{"compound": "Li3SbSe2S2", "space_group": "Fmm2", "method": "vdW-DF3-opt2", "excess enthalpy over a mechanical mixture of I-42m Li3SbS4 and I-42m Li3SbSe4 [meV atom⁻¹]": 2.424}